DFT results

At the r²SCAN+rVV10 level, a ZrN(100)/Bi2TeO6(010) junction (remark: this method failed a lab check: work of separation) shows a work per unit area to separate the interface into two free surfaces of 3.06 J m-2. According to r²SCAN+rVV10, a HfN(100)/CaZrO3(001) junction (remark: this method failed a lab check: work of separation) has a work per unit area to separate the interface into two free surfaces of 2.09 J m-2. According to r²SCAN+rVV10, a Cr3Si(100)/VN(100) junction has a work per unit area to separate the interface into two free surfaces of 2.88 J m-2, a shortest nearest-neighbour distance across the interface of 1.94 Å and a work function of Cr3Si minus that of VN of 0.39 eV. At the r²SCAN+rVV10 level, a Rh2S3(100)/PtAs2(100) junction shows a work per unit area to separate the interface into two free surfaces of 2.35 J m-2, a shortest nearest-neighbour distance across the interface of 2.37 Å and a dipole potential step across the interface of 0.14 eV. At the r²SCAN+rVV10 level, W(110) on Al-ended Nb2AlC(0001) (211 MAX structure) shows a reversible work per unit area to separate the interface into two free surfaces of 4.50 J m-2, an adhesion energy Wad (capped at twice the metal's surface energy) of 4.50 J m-2, a contact angle of 81 degrees and an interfacial distance of 2.17 Å. At the r²SCAN+rVV10 level, Pbam Ru5Si3(110) on Pnma MoO3(100) (remark: this method failed a lab check: work of separation) shows a work per unit area to separate the interface into two free surfaces of 1.58 J m-2. According to r²SCAN+rVV10, CoAl(110) in contact with ThO2(110) (remark: this method failed a lab check: a work of adhesion's change between two substrates) has a reversible work per unit area to separate the interface into two free surfaces of 1.10 J m-2, an adhesion energy Wad (capped at twice the metal's surface energy) of 1.10 J m-2 and a contact angle of 126 degrees. According to r²SCAN+rVV10, a FeAs2(010)/TeO3(01-12) junction has a work per unit area to separate the interface into two free surfaces of 2.12 J m-2, a shortest nearest-neighbour distance across the interface of 1.79 Å and a dipole potential step across the interface of -3.21 eV.